Simulation summary

Ir2Ag5 (C2/m) by PET-OMat-S (machine-learned potential) -> bulk modulus 102 GPa